DFT results

Compound & Space group & Case & Functional & Result \\
\hline
beta-BiI & C2/m & Te substituting for I (site 2 of 2), 1 in 12 & r²SCAN+D3(BJ) & lattice parameter a 14.79 Å; unit-cell edge length b 4.381 Å; unit-cell parameter c 10.56 Å; average distance from the impurity site to the 2 nearest atoms 2.964 Å; atomic volume change ΔΩ/Ω_0 -1.948 % \\
MoSTe & Cm & neutral H interstitial, 27-atom cell & rVV10 & computed max. energy gap near E_F 0.724 eV; computed occupied-unoccupied gap 0.000 eV \\
Hf4Sn2SiGeO16 & Pmmm, No. 47 & - & SevenNet-0+D3(BJ) (machine-learned potential) & VRH shear modulus G 95.02 GPa; E_Hill 247.8 GPa; maximum phonon frequency at Γ (simulation cell) 777.8 cm-1; mixing energy relative to Hf2SnSiO8 and Hf2SnGeO8 in the Immm structure 2.076 meV atom⁻¹; VRH Poisson's ratio 0.304; longitudinal sound velocity v_l (polycrystalline) 6.549 km/s \\
RuCoGeSi & P21 & (100) surface, 4.6 Å film & DFT-r2SCAN & electronic density of states near the Fermi level (within about 0.2 eV) 0.402 states/eV per atom; spin polarization near E_F -17.80 %; largest atomic spin magnetic moment 1.046 μ_B \\